First-principles data

Y$_{2}$Co$_{2}$Pd [I4/mmm, no. 139] by DFT (r2SCAN) -> mass per unit volume 6.94 g/cm3, E$_{compound}$ − E$_{competing}$ phases 243 meV per atom, cohesive energy 4.56 eV per atom, Fermi-level density of states 0.67 per eV per atom